Relaxed structures from a DFT study of interstitial Cu at the Zn core of the 30° Shockley partial in ZnSe (F-43m)

They can include metastable forms and reference structures, such as a clean host or a free molecule. Learned potentials proposed many of the starting structures, and made any amorphous part.

The defect in the dipole's cell (CuSe288Zn288, charge -1), relaxed in r2SCAN:
577
Lattice="21.4935 -19.6491 0.9503 20.2659 19.6491 -1.1305 0 0 16.0278" pbc="T T T"
Se 11.008 9.382 -0.544
Zn 27.241 10.256 -0.517
Se 27.236 12.685 -0.477
Se 15.686 6.114 -0.385
Se 22.661 6.135 -0.361
Zn 17.999 6.928 -0.354
Zn 24.96 6.969 -0.429
Se 17.987 9.386 -0.377
Se 24.937 9.412 -0.432
Zn 13.334 10.18 -0.436
Zn 20.302 10.211 -0.377
Se 13.362 12.652 -0.421
Zn 22.633 13.501 -0.38
Zn 22.722 3.688 -0.294
Se 20.316 12.664 -0.345
Zn 15.692 13.459 -0.346
Se 22.669 15.948 -0.306
Zn 18.087 16.758 -0.244
Zn 20.594 0.41 -0.106
Zn 13.685 0.391 -0.041
Se 16.156 -3.696 0.145
Zn 18.441 -2.866 0.077
Zn 25.424 -2.866 0.094
Se 30.21 -3.6 0.202
Se 13.915 -6.976 0.335
Zn 30.183 -6.092 0.313
Zn 11.542 -2.868 0.29
Zn 9.29 -6.152 0.548
Se 9.27 -3.735 0.619
Zn 32.565 -2.901 0.601
Se 37.248 -3.729 0.698
Zn 4.728 -2.852 0.757
Se 39.743 -0.432 0.846
Se 4.814 -0.402 0.863
Se 32.809 -0.423 0.941
Zn 37.476 0.417 0.928
Zn 2.551 0.431 0.966
Zn 9.39 0.277 1.051
Se 37.599 2.868 1.092
Zn 5.125 3.68 1.198
Zn 33.087 3.79 1.23
Se 33.064 6.208 1.286
Zn 30.753 0.663 1.351
Se 9.815 2.763 1.364
Se 30.757 3.027 1.437
Zn 7.52 6.904 1.395
Zn 28.422 7.008 1.443
Se 12.163 6.048 1.529
Se 28.409 9.438 1.469
Zn 26.088 13.508 1.541
Zn 12.169 3.538 1.584
Zn 26.165 3.722 1.623
Se 26.13 6.16 1.573
Zn 14.478 6.884 1.608
Zn 21.486 6.949 1.639
Se 14.494 9.361 1.575
Se 21.465 9.398 1.624
Zn 16.814 10.181 1.626
Zn 23.774 10.229 1.577
Se 23.775 12.671 1.613
Se 16.945 2.851 1.712
Se 23.892 2.864 1.718
Zn 19.241 3.671 1.726
Se 19.181 6.125 1.654
Se 16.843 12.644 1.656
Zn 19.165 13.474 1.667
Se 19.22 15.93 1.749
Zn 21.546 16.776 1.715
Se 21.771 -0.416 1.908
Se 28.701 -0.404 1.853
Zn 17.128 0.4 1.899
Zn 24.052 0.419 1.869
Se 14.866 -0.429 1.964
Se 24.257 -16.762 2.117
Se 19.623 -3.682 2.089
Se 26.64 -3.664 2.123
Zn 14.964 -2.873 2.135
Zn 21.922 -2.866 2.068
Zn 19.65 -15.943 2.156
Se 19.708 -13.49 2.221
Se 26.663 -13.498 2.226
Zn 22.03 -12.669 2.197
Se 22.045 -10.211 2.213
Zn 24.366 -9.401 2.225
Se 17.382 -6.95 2.231
Se 24.356 -6.938 2.183
Zn 19.685 -6.131 2.176
Zn 26.676 -6.134 2.225
Zn 28.968 -2.874 2.164
Zn 15.12 -12.649 2.307
Se 29.02 -10.254 2.31
Se 15.103 -10.215 2.338
Zn 17.411 -9.393 2.255
Se 31.354 -6.942 2.332
Zn 12.745 -6.143 2.339
Se 12.697 -3.724 2.288
Zn 31.338 -9.431 2.393
Zn 10.459 -9.4 2.486
Se 10.443 -6.975 2.534
Zn 33.693 -6.174 2.525
Se 33.741 -3.701 2.609
Zn 8.135 -2.826 2.633
Se 5.83 -3.711 2.743
Zn 36.094 -2.899 2.698
Se 36.25 -0.434 2.889
Zn 6.021 0.37 2.872
Zn 40.888 0.421 2.856
Se 8.229 -0.465 2.982
Se 1.403 -0.414 2.966
Zn 33.994 0.454 2.964
Zn 36.476 3.71 3.105
Se 6.266 2.845 3.2
Se 34.152 2.886 3.219
Zn 31.908 7.014 3.308
Zn 8.665 3.507 3.382
Se 8.673 6.038 3.402
Se 29.588 6.221 3.446
Zn 29.559 3.807 3.46
Zn 10.988 6.882 3.51
Se 11.003 9.375 3.459
Zn 27.246 10.247 3.487
Se 27.238 12.678 3.528
Se 13.428 2.799 3.626
Se 27.324 2.893 3.637
Se 15.685 6.105 3.62
Se 22.659 6.138 3.643
Zn 24.955 6.979 3.577
Se 17.988 9.38 3.631
Se 24.937 9.417 3.574
Zn 13.327 10.183 3.568
Zn 20.303 10.207 3.632
Se 13.355 12.657 3.584
Zn 22.635 13.497 3.629
Se 20.424 2.858 3.74
Zn 15.721 3.639 3.692
Zn 22.712 3.691 3.709
Zn 17.997 6.921 3.653
Se 20.318 12.66 3.663
Zn 15.686 13.464 3.656
Se 22.673 15.945 3.706
Zn 27.482 0.464 3.819
Zn 18.077 16.761 3.757
Se 11.438 -0.515 3.86
Se 18.299 -0.42 3.917
Se 25.228 -0.417 3.887
Zn 20.574 0.41 3.883
Zn 13.645 0.324 3.973
Zn 23.113 -15.945 4.126
Se 16.144 -3.691 4.147
Se 23.113 -3.679 4.086
Zn 18.431 -2.867 4.079
Zn 25.423 -2.87 4.102
Se 20.781 -16.773 4.152
Se 23.177 -13.485 4.197
Zn 18.562 -12.669 4.232
Zn 25.509 -12.679 4.223
Se 25.531 -10.21 4.233
Zn 20.881 -9.401 4.217
Se 20.859 -6.947 4.183
Se 27.865 -6.933 4.243
Zn 16.205 -6.131 4.234
Zn 23.171 -6.136 4.178
Se 30.207 -3.616 4.22
Se 16.245 -13.495 4.301
Se 18.567 -10.219 4.253
Zn 13.937 -9.399 4.349
Zn 27.86 -9.412 4.295
Se 13.909 -6.968 4.338
Zn 30.19 -6.112 4.317
Zn 11.559 -2.849 4.33
Se 11.623 -10.209 4.477
Zn 9.287 -6.14 4.558
Se 9.27 -3.729 4.617
Zn 32.561 -2.901 4.611
Se 37.235 -3.723 4.696
Zn 4.73 -2.853 4.768
Se 39.701 -0.427 4.835
Se 4.819 -0.404 4.887
Se 32.775 -0.422 4.94
Zn 37.418 0.412 4.904
Zn 2.558 0.429 4.98
Se 37.585 2.863 5.097
Zn 5.116 3.684 5.191
Zn 33.077 3.776 5.248
Se 33.059 6.199 5.297
Zn 30.732 0.662 5.444
Se 9.896 2.768 5.438
Zn 7.515 6.916 5.371
Se 30.744 3.026 5.459
Se 12.183 6.091 5.534
Zn 28.419 7.008 5.472
Se 28.407 9.437 5.48
Zn 26.095 13.512 5.543
Zn 12.203 3.607 5.582
Zn 26.146 3.736 5.631
Se 26.122 6.169 5.576
Zn 14.499 6.904 5.611
Se 14.5 9.376 5.579
Se 21.468 9.396 5.633
Zn 16.82 10.19 5.63
Zn 23.777 10.23 5.588
Se 23.781 12.674 5.622
Se 16.943 2.85 5.718
Se 23.878 2.865 5.716
Zn 19.242 3.668 5.737
Se 19.182 6.122 5.664
Zn 21.488 6.946 5.65
Se 16.844 12.651 5.657
Zn 19.166 13.478 5.671
Se 19.216 15.933 5.749
Zn 21.541 16.778 5.719
Se 28.667 -0.412 5.841
Zn 10.271 0.276 5.768
Zn 23.998 0.419 5.845
Se 21.731 -0.424 5.897
Zn 17.136 0.401 5.916
Se 14.872 -0.433 5.984
Se 24.254 -16.763 6.126
Se 19.61 -3.689 6.091
Se 26.629 -3.668 6.133
Zn 21.907 -2.872 6.069
Zn 19.64 -15.947 6.162
Se 19.702 -13.494 6.228
Se 26.66 -13.496 6.227
Zn 22.026 -12.673 6.204
Se 22.042 -10.215 6.221
Zn 24.364 -9.406 6.232
Se 17.375 -6.955 6.234
Se 24.351 -6.943 6.191
Zn 19.679 -6.137 6.182
Zn 26.67 -6.139 6.231
Zn 14.975 -2.873 6.155
Zn 28.956 -2.881 6.176
Zn 15.112 -12.653 6.316
Se 15.097 -10.218 6.343
Se 29.019 -10.248 6.307
Zn 17.406 -9.398 6.261
Se 31.354 -6.945 6.343
Se 12.71 -3.738 6.307
Zn 31.341 -9.434 6.397
Zn 12.748 -6.159 6.356
Zn 10.458 -9.403 6.499
Se 10.443 -6.979 6.54
Zn 33.69 -6.164 6.533
Se 33.729 -3.692 6.625
Zn 8.165 -2.86 6.653
Zn 36.083 -2.896 6.702
Se 5.846 -3.702 6.751
Zn 40.868 0.42 6.843
Se 8.216 -0.44 6.91
Se 36.241 -0.434 6.887
Zn 5.988 0.445 6.883
Se 1.386 -0.412 6.965
Zn 33.976 0.439 7.004
Zn 36.456 3.705 7.111
Se 6.278 2.888 7.199
Se 34.14 2.882 7.233
Zn 31.898 7 7.325
Zn 8.674 3.625 7.369
Se 8.667 6.108 7.397
Zn 29.564 3.765 7.515
Se 29.584 6.195 7.461
Zn 11.001 6.889 7.523
Se 11.011 9.38 7.465
Zn 27.241 10.255 7.493
Se 27.237 12.684 7.535
Se 13.44 2.831 7.633
Se 27.297 2.912 7.63
Se 15.688 6.113 7.629
Zn 24.959 6.968 7.597
Se 17.989 9.385 7.637
Se 24.937 9.41 7.584
Zn 13.334 10.188 7.575
Zn 20.304 10.21 7.639
Se 13.361 12.661 7.587
Zn 22.634 13.499 7.635
Zn 27.361 0.487 7.732
Zn 15.743 3.65 7.706
Zn 22.722 3.683 7.727
Se 22.661 6.131 7.654
Zn 18.001 6.926 7.662
Se 20.316 12.663 7.669
Zn 15.692 13.466 7.661
Se 22.67 15.947 7.708
Se 20.431 2.854 7.752
Zn 18.079 16.761 7.76
Se 11.45 -0.467 7.938
Se 18.314 -0.422 7.931
Se 25.133 -0.428 7.858
Zn 20.592 0.406 7.906
Zn 13.689 0.39 7.976
Zn 23.11 -15.946 8.134
Se 23.087 -3.691 8.089
Zn 18.438 -2.87 8.09
Zn 25.389 -2.871 8.098
Se 20.777 -16.775 8.154
Se 23.177 -13.487 8.204
Zn 18.555 -12.673 8.239
Zn 25.512 -12.685 8.231
Se 25.532 -10.216 8.241
Zn 20.874 -9.406 8.223
Se 20.85 -6.954 8.19
Se 27.865 -6.942 8.247
Zn 16.206 -6.139 8.243
Zn 23.16 -6.145 8.184
Se 16.153 -3.699 8.159
Se 30.213 -3.603 8.221
Se 16.24 -13.498 8.307
Se 18.56 -10.223 8.26
Zn 27.864 -9.426 8.303
Zn 30.179 -6.093 8.312
Zn 11.543 -2.868 8.305
Zn 13.934 -9.411 8.36
Se 13.913 -6.98 8.35
Se 11.62 -10.22 8.487
Zn 9.291 -6.152 8.563
Se 9.272 -3.736 8.634
Zn 32.579 -2.808 8.627
Se 37.239 -3.723 8.695
Zn 4.728 -2.853 8.77
Se 39.713 -0.428 8.834
Se 4.813 -0.402 8.876
Se 32.716 -0.37 8.942
Zn 37.433 0.41 8.891
Zn 2.55 0.43 8.977
Zn 9.393 0.277 9.067
Se 37.587 2.861 9.094
Zn 5.125 3.68 9.212
Zn 33.018 3.739 9.27
Se 33.052 6.174 9.305
Se 9.816 2.763 9.379
Zn 7.52 6.904 9.409
Se 30.72 2.941 9.484
Se 12.164 6.048 9.543
Zn 28.412 7.021 9.467
Se 28.405 9.448 9.483
Zn 12.17 3.538 9.599
Se 26.128 6.148 9.592
Zn 14.479 6.885 9.62
Se 14.494 9.362 9.585
Se 21.466 9.394 9.639
Zn 16.814 10.185 9.638
Zn 23.776 10.227 9.595
Se 23.775 12.669 9.629
Zn 26.087 13.508 9.554
Se 28.462 -0.38 9.723
Se 16.949 2.849 9.728
Se 23.893 2.857 9.738
Zn 19.247 3.667 9.746
Zn 26.174 3.702 9.678
Se 19.184 6.122 9.67
Zn 21.49 6.944 9.658
Se 16.842 12.649 9.665
Zn 19.164 13.478 9.678
Zn 21.541 16.778 9.725
Se 19.215 15.934 9.756
Se 21.758 -0.422 9.925
Zn 17.137 0.398 9.919
Zn 24.041 0.411 9.892
Se 14.872 -0.429 9.981
Se 24.257 -16.763 10.131
Se 19.613 -3.689 10.104
Se 26.578 -3.693 10.133
Zn 21.911 -2.871 10.084
Zn 28.836 -2.801 10.054
Zn 19.637 -15.949 10.164
Se 19.701 -13.496 10.233
Se 26.663 -13.498 10.239
Zn 22.023 -12.676 10.209
Se 22.038 -10.219 10.226
Zn 24.358 -9.413 10.237
Se 17.376 -6.958 10.245
Se 24.342 -6.952 10.197
Zn 26.66 -6.153 10.225
Zn 19.679 -6.138 10.192
Zn 14.966 -2.873 10.151
Zn 30.706 0.588 10.165
Zn 15.1 -12.667 10.325
Se 29.021 -10.252 10.324
Zn 17.403 -9.402 10.27
Se 31.372 -6.947 10.324
Se 12.699 -3.723 10.303
Se 15.096 -10.229 10.353
Zn 31.344 -9.443 10.4
Zn 12.745 -6.143 10.355
Zn 10.458 -9.399 10.505
Se 10.443 -6.974 10.55
Zn 33.709 -6.156 10.537
Se 33.747 -3.689 10.62
Zn 8.134 -2.826 10.647
Zn 36.101 -2.892 10.706
Se 5.83 -3.712 10.757
Zn 40.871 0.419 10.849
Se 36.295 -0.439 10.884
Zn 6.019 0.37 10.886
Se 8.227 -0.465 10.996
Se 1.391 -0.412 10.971
Zn 34.009 0.374 10.959
Zn 36.454 3.696 11.11
Se 6.265 2.845 11.215
Se 34.156 2.845 11.22
Zn 31.906 7.009 11.322
Zn 8.664 3.508 11.396
Se 8.672 6.039 11.416
Cu 30.51 -1.391 11.539
Zn 29.598 3.836 11.476
Se 29.58 6.248 11.463
Zn 10.988 6.881 11.524
Se 11.004 9.375 11.473
Zn 27.242 10.252 11.502
Se 27.237 12.682 11.542
Se 13.429 2.8 11.641
Se 15.685 6.105 11.632
Zn 24.962 6.969 11.599
Se 17.987 9.383 11.643
Se 24.938 9.41 11.59
Zn 13.33 10.179 11.579
Zn 20.302 10.209 11.645
Se 13.362 12.653 11.592
Zn 22.633 13.499 11.642
Se 27.356 2.867 11.66
Zn 15.722 3.639 11.706
Zn 22.724 3.682 11.735
Se 22.663 6.131 11.662
Zn 17.997 6.923 11.666
Se 20.315 12.663 11.676
Zn 15.692 13.468 11.67
Se 22.669 15.947 11.717
Se 20.432 2.855 11.761
Zn 18.078 16.763 11.769
Se 11.439 -0.514 11.872
Se 18.311 -0.419 11.94
Se 25.201 -0.419 11.92
Zn 20.591 0.406 11.916
Zn 27.485 0.398 11.856
Zn 13.646 0.325 11.987
Zn 23.108 -15.947 12.137
Se 23.1 -3.687 12.102
Zn 18.434 -2.867 12.098
Zn 25.402 -2.861 12.129
Se 20.775 -16.774 12.158
Se 23.176 -13.486 12.209
Zn 18.557 -12.674 12.245
Zn 25.508 -12.68 12.237
Se 25.53 -10.21 12.247
Zn 20.877 -9.405 12.231
Se 20.855 -6.952 12.198
Zn 16.205 -6.131 12.249
Zn 23.166 -6.141 12.194
Se 16.147 -3.691 12.163
Se 30.208 -3.602 12.244
Se 16.244 -13.505 12.312
Se 18.564 -10.224 12.267
Zn 27.859 -9.415 12.309
Se 27.86 -6.927 12.255
Zn 30.204 -6.231 12.311
Zn 11.56 -2.848 12.344
Zn 13.938 -9.4 12.363
Se 13.911 -6.969 12.352
Se 11.626 -10.21 12.491
Zn 9.286 -6.138 12.573
Se 9.27 -3.727 12.631
Zn 32.65 -2.816 12.644
Se 37.239 -3.721 12.71
Zn 30.834 0.672 12.694
Zn 4.726 -2.853 12.78
Se 39.719 -0.426 12.847
Se 4.811 -0.403 12.898
Zn 37.437 0.412 12.911
Zn 2.549 0.429 12.988
Se 33.027 -0.403 13.084
Se 37.587 2.864 13.103
Zn 5.113 3.684 13.204
Zn 33.069 3.755 13.23
Se 33.069 6.187 13.303
Se 30.77 2.975 13.435
Zn 7.514 6.917 13.385
Se 9.895 2.769 13.451
Se 12.182 6.092 13.548
Zn 28.414 7.021 13.482
Se 28.405 9.448 13.497
Zn 12.201 3.608 13.595
Zn 26.18 3.705 13.638
Se 26.13 6.15 13.596
Zn 14.499 6.904 13.624
Se 14.5 9.375 13.592
Se 21.467 9.397 13.645
Zn 16.82 10.19 13.644
Zn 23.777 10.231 13.6
Se 23.779 12.675 13.635
Zn 26.094 13.513 13.559
Se 16.943 2.851 13.731
Se 23.898 2.861 13.744
Zn 19.242 3.669 13.749
Se 19.181 6.124 13.676
Zn 21.488 6.947 13.661
Se 16.844 12.652 13.673
Zn 19.165 13.48 13.685
Zn 21.54 16.78 13.733
Zn 10.269 0.277 13.779
Se 19.215 15.935 13.764
Se 21.763 -0.419 13.935
Se 28.776 -0.334 13.887
Zn 17.137 0.402 13.93
Zn 24.043 0.416 13.906
Se 14.874 -0.432 13.997
Se 24.25 -16.763 14.138
Se 19.618 -3.685 14.109
Se 26.638 -3.658 14.142
Zn 21.916 -2.868 14.092
Zn 19.64 -15.948 14.171
Se 19.706 -13.493 14.24
Se 26.659 -13.495 14.241
Zn 22.028 -12.671 14.217
Se 22.045 -10.212 14.234
Zn 24.366 -9.401 14.247
Se 17.379 -6.953 14.249
Se 24.359 -6.938 14.204
Zn 19.682 -6.134 14.197
Zn 14.976 -2.872 14.169
Zn 28.936 -2.773 14.195
Zn 15.115 -12.656 14.325
Se 29.019 -10.245 14.322
Zn 17.409 -9.396 14.275
Zn 26.676 -6.123 14.256
Se 12.711 -3.736 14.32
Se 15.101 -10.219 14.356
Zn 31.342 -9.439 14.414
Se 31.36 -6.941 14.362
Zn 12.749 -6.157 14.369
Zn 10.459 -9.401 14.509
Zn 33.709 -6.178 14.544
Se 10.444 -6.977 14.553
Se 33.761 -3.714 14.645
Zn 8.164 -2.859 14.666
Zn 36.109 -2.896 14.73
Se 5.844 -3.701 14.764
Se 8.213 -0.438 14.922
Se 36.352 -0.443 14.947
Zn 5.983 0.445 14.894
Zn 40.87 0.421 14.863
Se 1.388 -0.411 14.981
Zn 34.121 0.478 15.063
Zn 36.487 3.719 15.125
Se 6.276 2.888 15.212
Se 34.172 2.91 15.242
Zn 31.907 7.003 15.316
Zn 8.672 3.625 15.382
Zn 29.582 3.769 15.437
Se 8.665 6.108 15.411
Se 29.594 6.197 15.458
Zn 10.999 6.891 15.538
Se 13.438 2.831 15.645
Se 27.334 2.888 15.66
Zn 15.74 3.651 15.718
Zn 27.497 0.45 15.819
Se 20.431 2.858 15.765
Se 11.447 -0.467 15.949
Se 18.316 -0.419 15.946
Se 25.234 -0.416 15.919
Zn 23.109 -15.945 16.147
Se 23.114 -3.678 16.108
Se 20.776 -16.772 16.168
Se 23.179 -13.485 16.218
Zn 25.513 -12.682 16.246
Zn 20.883 -9.397 16.237
Se 20.861 -6.944 16.204
Zn 23.173 -6.133 16.199
Se 16.254 -13.487 16.32
Zn 18.568 -12.664 16.252
Se 18.569 -10.215 16.274
Se 25.533 -10.212 16.255
Zn 27.865 -9.421 16.321
Se 27.868 -6.936 16.265
Zn 16.209 -6.136 16.256
Zn 13.938 -9.407 16.37
Se 11.624 -10.216 16.496
